Computed values

At the GGA-PBEsol level, titanium-doped ZrO2 in the polar Pca2_1 phase, Ti on 6.25% of cation sites ((111) thin film, in-plane biaxial strain -3%, one Zr30Ti2O64 quasirandom supercell, homogeneous ferroelectric switching along the Pbcm path in which O²⁻ penetrates the cation planes) (remark: the same calculation in r2SCAN+rVV10 missed its lab check; real films switch at far lower fields) shows an E_c,int from the path's maximum slope, forward direction of 12.1 MV/cm and an E_c (intrinsic, max. path slope, backward) of 11.3 MV/cm.

At the DFT-LDA level, Hf0.5Zr0.5O2:La (Pca2₁, 6.25% cation-site substitution, 1.56% of O sites vacant for charge balance) ((111) film, -2% biaxial strain, Hf15Zr15La2O63 SQS cell, homogeneous polarization switching via the tetragonal phase) (remark: the same calculation in r2SCAN+rVV10 missed its lab check; real films switch at far lower fields) shows an E_c,int from the path's maximum slope, forward direction of 7.1 MV/cm and an E_c (intrinsic, max. path slope, backward) of 3.1 MV/cm.

According to DFT-LDA, ZrO2:Be (Pca2₁, 3.12% cation-site substitution, 1.56% of O sites vacant for charge balance) (σ = 0, one Zr31BeO63 SQS supercell, coherent polarization reversal with polar/spacer layer exchange) (remark: the same calculation in r2SCAN+rVV10 missed its lab check; real films switch at far lower fields) has an E_c,int from the path's maximum slope, forward direction of 6.7 MV/cm and an E_c (intrinsic, max. path slope, backward) of 8.0 MV/cm.

At the r2SCAN+rVV10 level, ZrO2:Sc (Pca2₁, 6.25% cation-site substitution, 1.56% of O sites vacant for charge balance) ((111) thin film, in-plane biaxial strain +3%, one Zr30Sc2O63 quasirandom supercell, homogeneous ferroelectric switching along the Pbcm path in which O²⁻ penetrates the cation planes) (remark: this method missed its lab check; the polar phase is strongly distorted; real films switch at far lower fields) shows an E_c,int from the path's maximum slope, forward direction of 15.8 MV/cm and an E_c (intrinsic, max. path slope, backward) of 16.2 MV/cm.

At the DFT-LDA level, wurtzite AlN doped with 8.33% Ga on the cation sites (σ = 0, Al44Ga4N48 SQS (one configuration), homogeneous P reversal, wurtzite → h-BN-like → inverted wurtzite) (remark: the same calculation in r2SCAN+rVV10 missed its lab check; real films switch at far lower fields) shows an E_c,int from the path's maximum slope, forward direction of 30.9 MV/cm and an E_c (intrinsic, max. path slope, backward) of 30.9 MV/cm.

At the r2SCAN+rVV10 level, Ga,Ta-codoped polar orthorhombic ZrO2 (Pca2₁) with 6.25% Ga and 6.25% Ta on the cation sites (zero stress, single Zr28Ga2Ta2O64 SQS, homogeneous polarization switching via the tetragonal phase) (remark: this method missed its lab check; real films switch at far lower fields) shows an E_c,int from the path's maximum slope, forward direction of 6.0 MV/cm and an E_c (intrinsic, max. path slope, backward) of 7.2 MV/cm.

At the DFT-LDA level, wurtzite Al0.67Sc0.33N doped with 25% Ga on the cation sites (σ = 0, Al20Sc16Ga12N48 SQS (one configuration), homogeneous P reversal, wurtzite → h-BN-like → inverted wurtzite) (remark: the same calculation in r2SCAN+rVV10 missed its lab check; real films switch at far lower fields) shows an E_c,int from the path's maximum slope, forward direction of 12.5 MV/cm and an E_c (intrinsic, max. path slope, backward) of 13.0 MV/cm.

At the r2SCAN+rVV10 level, polar orthorhombic (Pca21) Hf0.5Zr0.5O2 with Sc on 12.5% of the cation sites and Ta on 12.5% of the cation sites (stress-free, one quasi-random Hf12Zr12Sc4Ta4O64 cell, uniform polarization reversal through the tetragonal structure) (remark: this method missed its lab check; real films switch at far lower fields) shows an E_c,int from the path's maximum slope, forward direction of 13.9 MV/cm and an E_c (intrinsic, max. path slope, backward) of 18.0 MV/cm.

At the r²SCAN level, wurtzite GaN doped with 20.8% Sc on the cation sites (σ = 0, Ga38Sc10N48 SQS (one configuration), homogeneous P reversal, wurtzite → h-BN-like → inverted wurtzite) (remark: the same calculation in r2SCAN+rVV10 missed its lab check; real films switch at far lower fields) shows an E_c,int from the path's maximum slope, forward direction of 29.4 MV/cm and an E_c (intrinsic, max. path slope, backward) of 29.4 MV/cm.

At the GGA-PBEsol level, silicon-doped ZrO2 in the polar Pca2_1 phase, Si on 6.25% of cation sites (biaxially strained (-2%) (001) film, single Zr30Si2O64 SQS, coherent polarization reversal by exchange of the polar and nonpolar spacer layers) (remark: the same calculation in r2SCAN+rVV10 missed its lab check; real films switch at far lower fields) shows an E_c,int from the path's maximum slope, forward direction of 4.2 MV/cm and an E_c (intrinsic, max. path slope, backward) of 7.2 MV/cm.

According to r2SCAN+rVV10, tin-doped HfO2 in the polar Pca2_1 phase, Sn on 6.25% of cation sites (zero stress, single Hf30Sn2O64 SQS, homogeneous polarization switching via Pbcm, O ions crossing the cation planes) (remark: this method missed its lab check; real films switch at far lower fields) has an E_c,int from the path's maximum slope, forward direction of 17.1 MV/cm and an E_c (intrinsic, max. path slope, backward) of 17.1 MV/cm.

According to r2SCAN+rVV10, Gd,Ce-codoped polar orthorhombic (Pca2_1) ZrO2 with Gd on 6.25% and Ce on 3.12% of the cation sites and compensating vacancies on 1.56% of the O sites (zero stress, single Zr29Gd2CeO63 SQS, homogeneous polarization switching via Pbcm, O ions crossing the cation planes) (remark: this method missed its lab check; real films switch at far lower fields) has an E_c,int from the path's maximum slope, forward direction of 13.5 MV/cm and an E_c (intrinsic, max. path slope, backward) of 16.8 MV/cm.

At the DFT-LDA level, polar orthorhombic (Pca21) Hf0.5Zr0.5O2 with Ti on 6.25% of the cation sites ((001) film at 0% biaxial strain, one quasi-random Hf15Zr15Ti2O64 cell, uniform polarization reversal through the tetragonal structure) (remark: the same calculation in r2SCAN+rVV10 missed its lab check; real films switch at far lower fields) shows an E_c,int from the path's maximum slope, forward direction of 12.0 MV/cm and an E_c (intrinsic, max. path slope, backward) of 15.7 MV/cm.

At the r²SCAN level, wurtzite ZnO doped with 16.7% Mg on the cation sites ((0001) film, -2% biaxial strain, Zn40Mg8O48 SQS cell, homogeneous polarization switching via the h-BN-like structure) (remark: the same calculation in r2SCAN+rVV10 missed its lab check; real films switch at far lower fields) shows an E_c,int from the path's maximum slope, forward direction of 39.0 MV/cm and an E_c (intrinsic, max. path slope, backward) of 38.8 MV/cm.

At the r2SCAN+rVV10 level, polar orthorhombic (Pca21) ZrO2 with Ba on 3.12% of the cation sites and compensating vacancies on 1.56% of the O sites ((001) film at +2% biaxial strain, one quasi-random Zr31BaO63 cell, uniform polarization reversal with oxygen crossing the cation planes, through Pbcm) (remark: this method missed its lab check; real films switch at far lower fields) shows an E_c,int from the path's maximum slope, forward direction of 13.9 MV/cm and an E_c (intrinsic, max. path slope, backward) of 13.9 MV/cm.

According to DFT-LDA, V- and N-doped o-HfO2 (Pca2₁), V on 6.25% of cation sites and N on 3.12% of anion sites (zero stress, single Hf30V2O62N2 SQS, homogeneous polarization switching via the tetragonal phase) (remark: the same calculation in r2SCAN+rVV10 missed its lab check; real films switch at far lower fields) has an E_c,int from the path's maximum slope, forward direction of 13.8 MV/cm and an E_c (intrinsic, max. path slope, backward) of 22.0 MV/cm.

According to DFT-LDA, Hf0.5Zr0.5O2:Co (Pca2₁, 3.12% cation-site substitution, 1.56% of O sites vacant for charge balance) (zero stress, single Zr16Hf15CoO63 SQS, homogeneous polarization switching via Pbcm, O ions crossing the cation planes) (remark: the same calculation in r2SCAN+rVV10 missed its lab check; real films switch at far lower fields) has an E_c,int from the path's maximum slope, forward direction of 15.5 MV/cm and an E_c (intrinsic, max. path slope, backward) of 15.5 MV/cm.

According to r2SCAN+rVV10, Al,Ge-codoped polar orthorhombic (Pca2_1) Hf0.5Zr0.5O2 with Al on 6.25% and Ge on 3.12% of the cation sites and compensating vacancies on 1.56% of the O sites (zero stress, single Zr15Hf14Al2GeO63 SQS, homogeneous polarization switching via Pbcm, O ions crossing the cation planes) (remark: this method missed its lab check; real films switch at far lower fields) has an E_c,int from the path's maximum slope, forward direction of 18.4 MV/cm and an E_c (intrinsic, max. path slope, backward) of 16.3 MV/cm.

At the GGA-PBEsol level, titanium-doped Hf0.5Zr0.5O2 in the polar Pca2_1 phase, Ti on 6.25% of cation sites (zero stress, single Hf15Zr15Ti2O64 SQS, homogeneous polarization switching via the tetragonal phase) (remark: the same calculation in r2SCAN+rVV10 missed its lab check; real films switch at far lower fields) shows an E_c,int from the path's maximum slope, forward direction of 11.5 MV/cm and an E_c (intrinsic, max. path slope, backward) of 14.5 MV/cm.

At the r2SCAN+rVV10 level, Sc,Ta-codoped polar orthorhombic Hf0.5Zr0.5O2 (Pca2₁) with 6.25% Sc and 6.25% Ta on the cation sites (zero stress, single Hf14Zr14Sc2Ta2O64 SQS, homogeneous polarization switching via Pbcm, O ions crossing the cation planes) (remark: this method missed its lab check; real films switch at far lower fields) shows an E_c,int from the path's maximum slope, forward direction of 15.7 MV/cm and an E_c (intrinsic, max. path slope, backward) of 15.7 MV/cm.

According to r²SCAN, HfO2:Sc (Pca2₁, 6.25% cation-site substitution, 1.56% of O sites vacant for charge balance) ((001) film, -3% biaxial strain, Hf30Sc2O63 SQS cell, homogeneous polarization switching via the tetragonal phase) (remark: the same calculation in r2SCAN+rVV10 missed its lab check; real films switch at far lower fields) has an E_c,int from the path's maximum slope, forward direction of 16.7 MV/cm and an E_c (intrinsic, max. path slope, backward) of 16.0 MV/cm.

According to r2SCAN+rVV10, wurtzite AlN doped with 33.3% Sc on the cation sites ((0001) film, -1% biaxial strain, Al32Sc16N48 SQS cell, homogeneous polarization switching via the h-BN-like structure) (remark: this method missed its lab check; real films switch at far lower fields) has an E_c,int from the path's maximum slope, forward direction of 26.8 MV/cm and an E_c (intrinsic, max. path slope, backward) of 26.7 MV/cm.

At the r2SCAN+rVV10 level, wurtzite GaN with B on 4.17% of the cation sites ((0001) film at +3% biaxial strain, one quasi-random Ga46B2N48 cell, uniform polarization reversal through the layered hexagonal structure) (remark: this method missed its lab check; real films switch at far lower fields) shows an E_c,int from the path's maximum slope, forward direction of 35.9 MV/cm and an E_c (intrinsic, max. path slope, backward) of 36.0 MV/cm.

According to DFT-LDA, HfO2:Mg (Pca2₁, 3.12% cation-site substitution, 1.56% of O sites vacant for charge balance) ((111) film, -3% biaxial strain, Hf31MgO63 SQS cell, homogeneous polarization switching via the tetragonal phase) (remark: the same calculation in r2SCAN+rVV10 missed its lab check; real films switch at far lower fields) has an E_c,int from the path's maximum slope, forward direction of 11.5 MV/cm and an E_c (intrinsic, max. path slope, backward) of 8.0 MV/cm.